{"formula": "MnCoAs", "sg": "P4/nmm", "case": "+2% biaxial strain in the (001) plane", "xc": "AM05", "max. atomic spin moment m_s [μ_B]": 3.069}
{"formula": "IrMnNaO₄", "sg": "P4₃22, No. 95", "xc": "r2SCAN", "max. atomic spin moment m_s [μ_B]": 4.200}
{"formula": "Co₂Bi₂K₂O₇", "sg": "C2/m, No. 12", "xc": "PBE+U", "max. atomic spin moment m_s [μ_B]": 2.940}
{"formula": "NdOI", "sg": "P4/nmm", "xc": "HSEsol", "max. atomic spin moment m_s [μ_B]": 2.833}